{"compound": "monoclinic Nb4MnRu5", "space_group": "C2/m, No. 12", "system": "ruthenium-99 Mössbauer spectra", "method": "DFT-r2SCAN", "mean IS (vs. metallic Ru) [mm/s]": 0.00}
{"compound": "orthorhombic Ba2GdCu3O7", "experimental value": "bulk modulus 155 GPa (powder, oxygen content 7-δ, high-pressure X-ray diffraction)", "method": "DFT-r2SCAN", "log-log slope of magnetic moment versus volume": 0.12, "bulk modulus (K) [GPa]": 122}
{"compound": "triclinic Li3Ga(BO3)2", "space_group": "P-1, No. 2", "method": "DFT-r2SCAN", "elastic stiffness C44 [GPa]": 45.3, "elastic stiffness C55 [GPa]": 57.5, "elastic stiffness C66 [GPa]": 47.4, "elastic stiffness C14 [GPa]": -7.7, "elastic stiffness C15 [GPa]": 6.2, "elastic stiffness C16 [GPa]": 5.9}
{"compound": "tetragonal HfZrBi", "space_group": "I4mm, No. 107", "method": "DFT-r2SCAN", "imaginary dielectric function ε_2 (interband only) at 0.5 eV": 33, "imaginary dielectric function ε_2 (interband only) at 0.75 eV": 23, "imaginary dielectric function ε_2 (interband only) at 1 eV": 25, "imaginary dielectric function ε_2 (interband only) at 1.25 eV": 29, "imaginary dielectric function ε_2 (interband only) at 1.5 eV": 25, "imaginary dielectric function ε_2 (interband only) at 2 eV": 25}
{"compound": "Zr3Ni2AuZn3", "space_group": "P-62m", "method": "DFT-r2SCAN", "Drude plasma frequency [eV]": 3.50, "rms Fermi velocity ⟨v_F²⟩^(1/2) [×10⁵ m/s]": 3.72, "ρ_0λ product [×10⁻¹⁶ Ω m²]": 15.8, "ω_p,min [eV]": 2.44, "ω_p,max [eV]": 4.98, "resistivity–mean free path product along the best axis [×10⁻¹⁶ Ω m²]": 8.38}
{"compound": "marcasite-type FeSe2", "space_group": "Pnnm", "experimental value": "density 7.2 g/cm³ (ferroselite, directly measured, natural mineral)", "method": "DFT-r2SCAN", "energy above hull (E_hull) [meV atom⁻¹]": 0.0, "energy of cohesion [eV atom⁻¹]": 3.54, "volumetric mass density [g/cm3]": 7.19}
{"compound": "cubic Fr2NaEuF6", "space_group": "Fm-3m, No. 225", "method": "DFT-r2SCAN", "electron DOS effective mass [m₀]": 14, "effective density of states for electrons at T = 300 K [per cm³]": 1.3e+21, "E(next same-spin CB) − E(lowest CB) [eV]": 4.67, "energy separation to the opposite-spin conduction band minimum [eV]": 3.75, "hole density-of-states effective mass [m₀]": 35, "effective density of states in the valence band at 300 K [per cm³]": 5.1e+21}
{"compound": "monoclinic SrAlF5", "space_group": "P2_1/c, No. 14", "method": "DFT-r2SCAN", "calculated bandgap energy [eV]": 8.4}